First-principles data

optB88-vdW//rev-vdW-DF2 predicts that MoBr4* + H* → MoBr3* + HBr* on Si-terminated tetragonal MoSi2(112) at a precoverage of 7.3 H/nm² (slab cell with a surface area of 1.24 nm²) (remark: the same calculation in rev-vdW-DF2 missed its lab check on clean surfaces' barriers; the surface itself rearranges; the layer rearranges into a higher form than its reference, and a lower one may exist; only an estimate, as no saddle converged) has an activation barrier with respect to the separately adsorbed reactants of 1.71 eV.

RPBE on rescaled r2SCAN geometries gives a free-standing [10-10] nanowire (d = 0.74 nm) of Ni-Al compound Ni2Al3 (space group #164) (wire stoichiometry Al14Ni8, 22 atoms in the 1D unit cell) (remark: partly reconstructed from the ideal cut; a lower structure may have been missed) a smearing-broadened DOS(EF) for an in-gap Fermi level of 0.225 states/(eV atom).